Computed values

At the MACE-MPA-0 (machine-learned potential) level, a phosphorus-on-carbon substitution (site 2 of 2) in Zr₂CN (P3̄m1) (1 in 9) shows a ΔE_sub of 0.19 eV.
At the PBE+rVV10L level, a scandium-on-molybdenum substitution (site 2 of 3) in Mo₃WS₈ (P1) (1 in 12) (remark: doubtful) shows a total magnetization of the cell of 0.421 Bohr magnetons and a maximum atom-resolved spin moment of 0.065 Bohr magnetons.